First-principles data

Crystal & Symmetry & Functional & Remark & Mean distance from the Cu site to its first shell of neighbours [Å] \\
\hline
ordered CuBTe0.25S0.25Se1.5 & P1, triclinic & HSE06 hybrid DFT & doubtful: the result may have an error that comes from the set-up or the analysis & 2.465 \\